Calculated properties

CHF3 adsorbate on a hydroxylated α-Al2O3(0001) surface with a bridging OH coverage of 15.3 per nm², coverage 0.73 per nm², intact
functional: r²SCAN+rVV10
total Bader charge summed over the adsorbate atoms, net of nuclear charge: -0.03 e
vacuum energy level shift on adsorption: 0.49 eV